With G₀W₀@r2SCAN, we obtain for rhombohedral SrHg₃Ti₄O₁₂ (R3̄) a computed excess of the least direct gap over the band gap by G0W0, before the exciton of 0.00 eV.
Calculations on monoclinic Tl₂Ta₃NbO₁₁ (C2/c) with G₀W₀@r2SCAN yield a computed excess of the least direct gap over the band gap by G0W0, before the exciton of 0.07 eV.